Calculated properties

## trigonal GaCrS3 (P3c1)
r²SCAN+rVV10 results
remark: the magnetic order is undecided
net magnetic moment μ: 0.60 μB/atom

## RbLiSi10O21 (P2/c)
r²SCAN+rVV10 results
net magnetic moment μ: 0.00 μB/atom

## tetragonal Ta5Mo2As2 (I4/mmm)
r²SCAN+rVV10 results
net magnetic moment μ: 0.00 μB/atom

## Al3SbBr6 (P63)
r²SCAN+rVV10 results
net magnetic moment μ: 0.00 μB/atom

## hexagonal YCuAl (P-62m)
DFT-r2SCAN results
net magnetic moment μ: 0.00 μB/atom

## orthorhombic Th2CoSi3 (Fmmm)
DFT-r2SCAN results
net magnetic moment μ: 0.00 μB/atom

## Ba2BiNbO6 (R-3)
DFT-r2SCAN results
net magnetic moment μ: 0.00 μB/atom

## BN (Fmm2)
r²SCAN+rVV10 results
net magnetic moment μ: 0.00 μB/atom

## rhombohedral Cu7Sn6 (R32)
DFT-r2SCAN results
net magnetic moment μ: 0.00 μB/atom

## tetragonal Na2CaMn2V2SiO12 (I4_1/acd)
DFT-r2SCAN results
net magnetic moment μ: 0.00 μB/atom

## ZrS2 (Fd-3m)
r²SCAN+rVV10 results
net magnetic moment μ: 0.00 μB/atom

## orthorhombic Hf3Ir2CuInSb2 (Imm2)
DFT-r2SCAN results
net magnetic moment μ: 0.00 μB/atom

## triclinic Mg11CdSb6N18 (P1)
DFT-r2SCAN results
net magnetic moment μ: 0.00 μB/atom

## monoclinic Tm2GeO5 (P2_1/c)
DFT-HSE06 results
remark: 4f moments left out
net magnetic moment μ: 0.00 μB/atom

## orthorhombic Zr3SnO7 (Pmmn)
DFT-r2SCAN results
net magnetic moment μ: 0.00 μB/atom

## Ca4RuO6 (R-3c)
DFT-r2SCAN results
net magnetic moment μ: 0.00 μB/atom